DFT results

* SiBr2Cl on the Si-terminated C49-TiSi2(021) surface (a < c < b): rev-vdW-DF2 (remark: this method missed its lab check; some starts fell apart, so it may be short-lived) formation energy relative to HCl(g), SiH4(g), HBr(g) and H2(g) -3.23 eV
* CH3C(CH2)(CH3)N adsorbed on Al-terminated Al3Ta(110): r2SCAN+rVV10//rev-vdW-DF2 (remark: the same calculation in rev-vdW-DF2 missed its lab check) E_f [CH4(g)/NH3(g)/H2(g) reference] 2.88 eV
* CH3CO adsorbed on Al/Rh-terminated RhAl(110): rev-vdW-DF2 (remark: this method missed its lab check) E_f [CH4(g)/H2O(g)/H2(g) reference] 1.54 eV
* Ti(N(CH3)2)2 adsorbed on N/Ti-terminated TiN(100): optB88-vdW//rev-vdW-DF2 (remark: the same calculation in rev-vdW-DF2 missed its lab check) formation energy taking Ti(s), CH4(g), NH3(g) and H2(g) as the reference states 1.40 eV
* chlorine incorporated in place of oxygen in an amorphous In-Ga-O network (In-to-Ga ratio of 1 to 5), at an O site with original Ga–O bond lengths of 1.87, 1.91 and 1.92 Å, E_F at the CBM, referenced to ½Cl2 and ½O2: DFT (r2SCAN) (remark: a learned potential made the glass; not checked against measurements; one site in one model; in a larger cell the conduction band may take its electrons) defect formation energy, q = -1 4.27 eV
* CHCHCHC* on Co(0001): RPBE//rev-vdW-DF2 (remark: the same calculation in rev-vdW-DF2 missed its lab check) E_f (vs. CH4(g), H2(g)) 5.85 eV
* SiH2CH2CHCH2 adsorbed on Si-terminated NiSi2(111): RPBE//rev-vdW-DF2 (remark: the same calculation in rev-vdW-DF2 missed its lab check) E_f [CH4(g)/SiH4(g)/H2(g) reference] 2.92 eV
* CH3CH2CHC adsorbate on CoSi2(111), Si-terminated: optB88-vdW//rev-vdW-DF2 (remark: the same calculation in rev-vdW-DF2 missed its lab check) E_f (vs. CH4(g), H2(g)) 3.69 eV
* Rh(acac)2 on the B-covered Rh(111) surface (B coverage 23.5 nm⁻²), 1.57 nm² cell, acac: acetylacetonate: rev-vdW-DF2 (remark: this method missed its lab check on clean surfaces; the surface itself rearranges; the layer rearranges into a higher form than its reference, and a lower one may exist; the layer has a lower arrangement that the search missed; the search may have missed a lower arrangement of the layer) formation energy taking Rh(s), CH4(g), H2O(g) and H2(g) as the reference states 7.23 eV
* Cp adsorbed on Al/Ni-terminated NiAl(110) precovered with 0.6 Ni(Cp) per nm², 1.64 nm² surface supercell: r2SCAN+rVV10//rev-vdW-DF2 (remark: the same calculation in rev-vdW-DF2 missed its lab check on clean surfaces) E_f (vs. CH4(g), H2(g)) 5.93 eV
* cyclo-C(CHCH)CHCHCHCH adsorption structure on Ir(111): r2SCAN+rVV10//rev-vdW-DF2 (remark: the same calculation in rev-vdW-DF2 missed its lab check) E_f (vs. CH4(g), H2(g)) 6.11 eV
* F_i in a-In2O3, fluoride site in the -1 state, F bound to 2 In (2.12, 2.14 Å), E_F at the CB edge, ref. ½F2: DD-PBE0 (remark: a learned potential made the glass; not checked against measurements; one site in one model; includes a lasting rearrangement of the glass) defect formation energy, q = -1 -2.81 eV
* interstitial H atom near the interface of an Al2O3 layer on Si(001), 1.5 Å into the amorphous Al2O3 from interface 2, the lower (001) face of Si against Al2O3, bonded to 1 O at charge +1, bonded to 1 Si at charge -1, Fermi level at the VBM of Si, against H2 molecules: DFT (r2SCAN) (remark: one site in one model; not checked against measurements) formation energy (q = +1) -0.28 eV
* Si(CH3)2(N(CH3)2) adsorbed on Mo(110): rev-vdW-DF2 (remark: this method missed its lab check) formation energy relative to CH4(g), NH3(g), SiH4(g) and H2(g) -0.09 eV
* CF2C(O)O* on Ru(0001): rev-vdW-DF2 (remark: this method missed its lab check) formation energy relative to H2O(g), CH4(g), HF(g) and H2(g) 3.31 eV
* silicon monovacancy near the interface of Si3N4 with the (001) face of silicon, site coordinated to 4 Si in the Si layer, 3.8 Å from interface 2, Fermi level at the top of the Si valence band, with respect to elemental Si: DFT (r2SCAN) (remark: one site in one model; includes a wider rearrangement of the stack; not checked against measurements) formation energy (q = 0) 3.10 eV, formation energy (q = -1) 3.57 eV, formation energy (q = -2) 4.59 eV